DFT results

Measurements on Si (Fd-3m) find a band gap of 1.1 eV (crystalline). We ran LDA on Si and found that its calculated band gap Eg is 0.52 eV.
We ran HSE06@PBE on tetragonal Na4OBr2(001) in I4/mmm, tetragonal (14.5 Å thick film) and found that its calculated band gap Eg is 3.77 eV.
We ran PBE on trigonal tin hafnium oxide SnHf3O8 in P3m1, trigonal and found that its calculated band gap Eg is 3.88 eV.
We ran PBE on rhombohedral ordered AlAs0.5Sb0.5(11-20) in R3m, rhombohedral (8.5 Å thick film) and found that its calculated band gap Eg is 0.92 eV.